- CuIn2AsTe2 (I-4m2): PET-OMat-S (machine-learned potential) elastic constant C44 28.01 GPa, Poisson's ratio (Hill) 0.303, polycrystalline longitudinal sound velocity 3.584 km/s, transverse acoustic velocity vT in polycrystalline form 1.906 km/s, Debye temperature (elastic) 202.6 K
- ordered Nb3Mo3PbSi0.5Ge0.5 (R3): MACE-MPA-0 (machine-learned potential) elastic constant C44 92.07 GPa, ω_max(Γ) of the simulation cell 281.9 cm⁻¹, mixing enthalpy with respect to R3 Nb3Mo3PbGe and R3 Nb3Mo3PbSi -4.273 meV atom⁻¹, Poisson's ratio (Hill) 0.322, polycrystalline longitudinal sound velocity 5.515 km/s, transverse acoustic velocity vT in polycrystalline form 2.828 km/s
- IrNi3 (P4/mmm): PET-OMat-S (machine-learned potential) elastic constant C44 148.8 GPa, Poisson's ratio (Hill) 0.302, polycrystalline longitudinal sound velocity 5.246 km/s, transverse acoustic velocity vT in polycrystalline form 2.796 km/s, Debye temperature (elastic) 408.0 K
- BSi2P (I-42d): DFT-HSE06 elastic constant C44 126.5 GPa, Poisson's ratio (Hill) 0.176, Vickers hardness HV from an empirical formula 16.06 GPa, polycrystalline longitudinal sound velocity 10.02 km/s, transverse acoustic velocity vT in polycrystalline form 6.280 km/s, Debye temperature (elastic) 833.4 K
- ordered Ba0.5Sr0.5SeO4 (R-3): SevenNet-0 (machine-learned potential) elastic constant C44 24.64 GPa, Poisson's ratio (Hill) 0.322
- Ca2AgInSe4 (I-42m): PET-MAD-S 1.6 (machine-learned potential) elastic constant C44 3.90 GPa, ω_max(Γ) of the simulation cell 224.2 cm⁻¹, Poisson's ratio (Hill) 0.448, polycrystalline longitudinal sound velocity 3.310 km/s, transverse acoustic velocity vT in polycrystalline form 1.017 km/s, Debye temperature (elastic) 109.1 K
- HfTa3WC5 (I4mm): PET-OMat-S (machine-learned potential) elastic constant C44 140.8 GPa, Poisson's ratio (Hill) 0.251, polycrystalline longitudinal sound velocity 6.191 km/s, transverse acoustic velocity vT in polycrystalline form 3.571 km/s, Debye temperature (elastic) 526.0 K
- Pd6SnTe2 (P-62m): SevenNet-l3i5 (machine-learned potential) elastic constant C44 18.66 GPa, Poisson's ratio (Hill) 0.430, polycrystalline longitudinal sound velocity 3.880 km/s, transverse acoustic velocity vT in polycrystalline form 1.361 km/s, Debye temperature (elastic) 176.0 K